First-principles data

YScTa2O8 (P2)
functional: MACE-MPA-0 (machine-learned potential)
V/N: 12.6 Å³/atom

Sn$_2$Ge$_2$Hf$_3$SiO$_{16}$ (Pmm2)
functional: SevenNet-l3i5 (machine-learned potential)
V/N: 11.4 Å³/atom

Nb$_3$Cd (Pm$\bar{3}$n)
functional: MACE-MPA-0 (machine-learned potential)
V/N: 18.5 Å³/atom

In3AlSe4 (P3m1)
functional: MACE-MPA-0+D3(BJ) (machine-learned potential)
V/N: 28.8 Å³/atom